When PbSiF$_6$ (R$\bar{3}$) ((10$\bar{1}$0) biaxial strain, ε = -0.5%) is calculated with DFT (LDA), the V/N is 12.5 Å3/atom.